Q: What does r2SCANh give for Si₃Se (space group Cmcm)?
A: The calculated energy band gap is 0.6 eV.

Q: What does HSE give for GeSeS (space group I212121)?
A: The calculated energy band gap is 2.7 eV.

Q: What does r2SCAN+rVV10 give for BeSiSe₃ (space group Cc)?
A: The calculated energy band gap is 1.6 eV.

Q: What does HSEsol give for LuMgAuS₃ (space group R3m)?
A: The calculated energy band gap is 3.2 eV.

Q: What does r2SCAN+rVV10 give for Tl₂Zn₃S₄ (space group Ibam)?
A: The calculated energy band gap is 1.8 eV.

Q: What does G0W0 with spin-orbit coupling give for Ga₂SbAs (space group Pmn2₁)?
A: The calculated energy band gap is 0.4 eV.
In the lab, GaAs0.5Sb0.5 (alloy, F-43m) shows a band gap of 0.81 eV.

Q: What does DD-r2SCANH with spin-orbit coupling give for PbGe₂O₆ (space group P3̄1m)?
A: The calculated energy band gap is 2.3 eV.

Q: What does HSE give for BaNd2MnSeS4 (space group C2/m) (remark: 4f levels left out)?
A: The calculated energy band gap is 2.0 eV.

Task: estimate the HSE result for CsZnP (space group Cmcm).
Answer: calculated energy band gap 1.6 eV

Q: What does r2SCAN+U give for Sr₈Mn₇O₂₂ (space group Cmce)?
A: The calculated energy band gap is 2.5 eV.

Task: estimate the HSE result for CsGeCl3 (space group I-43m).
Answer: calculated energy band gap 2.3 eV

Task: estimate the HSE result for chalcopyrite BeSnAs2 (space group I-42d).
Answer: calculated energy band gap 1.3 eV